{"formula": "Mo", "sg": "Im-3m, #229", "case": "interstitial-substitutional C-Cl pair (Cl on the Mo site), 108-atom host supercell", "xc": "PBEsol on rescaled r²SCAN geometries", "remark": "not checked against measurements; the interaction reaches far, so further shells and periodic images may matter", "binding energy of the lowest-energy configuration found (positive = attractive) [eV]": 0.855}
{"formula": "one Cs adatom on unsupported graphene with a divacancy whose 4 edge carbons are replaced in alternation by N and O", "xc": "r²SCAN+rVV10", "remark": "this method missed its lab check", "−ΔE_ads at the most stable site, relative to the free atom [eV]": 2.76, "saddle-point energy for permeation relative to the free atom [eV]": 3.62, "most favorable site energy measured from bulk cesium [eV]": -1.98, "energy of the penetration transition state referenced to bulk Cs [eV]": 4.39, "ΔE_min (ref. adatom on pristine sheet) [eV]": -1.01, "energy at the top of the pass-through path measured from the adatom state on the pristine monolayer [eV]": 5.36}
{"formula": "one C atom on free-standing graphene with a divacancy rebuilt as three pentagons and three heptagons", "xc": "rev-vdW-DF2 on r²SCAN+rVV10 geometries", "remark": "barely checked against measurements", "energy required to remove the atom from its most stable site to the free-atom state [eV]": 4.36, "ΔE_trap at the deepest site (relative to a pristine-sheet adatom, negative if trapped) [eV]": -3.02}
{"formula": "one Pb atom on free-standing monolayer 1H-MoS2 with Re in place of one Mo", "xc": "rev-vdW-DF2 on r²SCAN+rVV10 geometries", "remark": "the same calculation in r2SCAN+rVV10 missed its lab check", "−ΔE_ads at the most stable site, relative to the free atom [eV]": 1.20, "saddle-point energy for permeation relative to the free atom [eV]": 5.06, "ΔE_min (ref. adatom on pristine sheet) [eV]": -0.04, "energy at the top of the pass-through path measured from the adatom state on the pristine monolayer [eV]": 6.23}
{"formula": "Nb", "sg": "Im-3m, #229", "case": "H-N interstitial pair, supercell of 108 sites, pair distance 3.31 Å, 1 shared host neighbour, H with 4 and N with 6 neighbouring Nb", "xc": "RPBE on rescaled r²SCAN geometries", "remark": "not checked against measurements; the interaction reaches far, so further shells and periodic images may matter", "binding energy of the complex (positive if association is favoured) [eV]": -0.112}
{"formula": "Cu", "sg": "Fm-3m, #225", "case": "substitutional Mn-S pair (both on Cu sites), 108-site supercell, pair separation 3.60 Å, lattice-site separation 3.57 Å, 4 common host neighbors", "xc": "RPBE on rescaled r²SCAN geometries", "remark": "the same calculation in r2SCAN missed its lab check on indium's pairs in Cu and Ag", "binding energy of the complex (positive if association is favoured) [eV]": -0.026}
{"formula": "Co", "sg": "Fm-3m", "case": "Ti-C pair (Ti on Co's site and interstitial C), 108-site supercell", "xc": "r2SCAN", "remark": "not checked against measurements; r2SCAN overstates cobalt's moment", "binding energy of the lowest-energy configuration found (positive = attractive) [eV]": 0.304}
{"formula": "Ru", "sg": "P63/mmc, #194", "case": "Al_Ru + N_i defect complex, 3.36 Å pair in a 96-site cell, 3 host atoms common to both first shells, N–Ru coordination number 6", "xc": "PBEsol on rescaled r²SCAN geometries", "remark": "not checked against measurements; the interaction reaches far, so further shells and periodic images may matter", "binding energy of the complex (positive if association is favoured) [eV]": 0.192}
{"formula": "Al", "sg": "Fm-3m", "case": "Ti-F pair (Ti on Al's site and F off-centre on a vacant Al site), 108-site supercell, 3.61 Å apart, on lattice sites 4.88 Å apart, sharing 2 host neighbours, F beside 3 Al", "xc": "RPBE on rescaled r²SCAN geometries", "remark": "the same calculation in r2SCAN missed its lab check on indium's pairs in Cu and Ag; may include binding to the vacancy beside F; the interaction reaches far, so further shells and periodic images may matter; may not be converged with the k-mesh", "binding energy of the complex (positive if association is favoured) [eV]": 0.049}
{"formula": "one Ca atom on substrate-free monolayer 1H-WSe2 with a W-centred vacancy including three of its first-shell Se atoms (cut from the top face)", "xc": "RPBE on r²SCAN+rVV10 geometries", "remark": "the same calculation in r2SCAN+rVV10 missed its lab check", "−ΔE_ads at the most stable site, relative to the free atom [eV]": 3.41, "saddle-point energy for permeation relative to the free atom [eV]": -2.47, "ΔE_min (ref. adatom on pristine sheet) [eV]": -3.35, "energy at the top of the pass-through path measured from the adatom state on the pristine monolayer [eV]": -2.41}
{"formula": "single B atom on a pristine freestanding 1H-MoS2 monolayer", "xc": "RPBE-D3(0) on r²SCAN+rVV10 geometries", "remark": "barely checked against measurements", "energy required to remove the atom from its most stable site to the free-atom state [eV]": 2.76}
{"formula": "single B atom on free-standing monolayer h-BN with a four-atom hole (one N and its three neighbours) whose 6 edge atoms are each terminated by one H", "xc": "r²SCAN+rVV10", "remark": "barely checked against measurements; a lower state that displaces an atom of the sheet isn't counted", "energy required to remove the atom from its most stable site to the free-atom state [eV]": 2.48, "ΔE_trap at the deepest site (relative to a pristine-sheet adatom, negative if trapped) [eV]": -1.85}
{"formula": "NiAl intermetallic", "sg": "Pm-3m, #221", "case": "C-O pair (both atoms off-center substitutionals on Ni sites), isostructural with CsCl, 108 atomic sites per supercell", "xc": "r2SCAN", "remark": "not checked against measurements; the lone C has another site of nearly the same energy; may include binding to the vacancies beside the guests; the two sharing one site, which wasn't tried, may be lower", "binding energy of the lowest-energy configuration found (positive = attractive) [eV]": 1.370}
{"formula": "Rh", "sg": "Fm-3m", "case": "Mn-O pair (Mn on Rh's site and interstitial O), 108-site supercell", "xc": "PBEsol on rescaled r²SCAN geometries", "remark": "not checked against measurements", "binding energy of the lowest-energy configuration found (positive = attractive) [eV]": 0.808}
{"formula": "single F atom on free-standing 1H-WSe2 (monolayer), two Se vacancies, one per face, at the shortest possible distance", "xc": "RPBE-D3(0) on r²SCAN+rVV10 geometries", "remark": "barely checked against measurements", "energy required to remove the atom from its most stable site to the free-atom state [eV]": 3.54, "deepest-site energy with respect to half a F2 molecule [eV]": -2.56, "ΔE_trap at the deepest site (relative to a pristine-sheet adatom, negative if trapped) [eV]": -1.87}
{"formula": "Pb adatom on suspended graphene with a double vacancy in which 4 of the edge carbons are substituted by O", "xc": "r²SCAN+rVV10", "remark": "this method missed its lab check", "−ΔE_ads at the most stable site, relative to the free atom [eV]": 0.76, "most favorable site energy measured from bulk lead [eV]": 2.34, "ΔE_min (ref. adatom on pristine sheet) [eV]": -0.29}
{"formula": "NiSi", "sg": "Pnma", "case": "Pt-C pair (Pt on Ni's site and C off-centre on a vacant Ni site), MnP type structure, 96-site supercell, 3.28 Å apart, on lattice sites 2.65 Å apart, sharing 1 host neighbour, C beside 4 Si and 1 Ni", "xc": "r2SCAN", "remark": "not checked against measurements; may include binding to the vacancy beside C; the interaction reaches far, so further shells and periodic images may matter", "binding energy of the complex (positive if association is favoured) [eV]": 0.303}
{"formula": "one In adatom on freestanding perfect 1H-MoS2 monolayer with the in-plane lattice expanded by 6% biaxially", "xc": "rev-vdW-DF2 on r²SCAN+rVV10 geometries", "remark": "the same calculation in r2SCAN+rVV10 missed its lab check", "−ΔE_ads at the most stable site, relative to the free atom [eV]": 2.11, "saddle-point energy for permeation relative to the free atom [eV]": 1.56}
{"formula": "single In adatom on free-standing pristine graphene under 4% biaxial tensile strain", "xc": "rev-vdW-DF2 on r²SCAN+rVV10 geometries", "remark": "the same calculation in r2SCAN+rVV10 missed its lab check", "−ΔE_ads at the most stable site, relative to the free atom [eV]": 1.29, "saddle-point energy for permeation relative to the free atom [eV]": 9.27}